Simulation summary

According to r²SCAN ΔSCF on r²SCAN+rVV10 geometries, a surface Hf atom (bonded to 4 F and 4 O; 2.2 Å below the adsorbate-free surface's top heavy atom) beside intact adsorbed H2S on fluorinated (1̄11) surface of monoclinic HfO₂ with 18.3 F atoms per nm² (surface coverage 0.76 nm⁻²) (remark: its lab check passed, but had no case like this; the surface is metastable, as it has a lower form; its calibration, in a metal, may not carry over; a bond of the surface opens; less sure for a transition metal in a compound) has a Hf 4f7/2 BE (vs. E_vac of the adsorbate-free surface, one-point calibration to experiment) of 24.81 eV.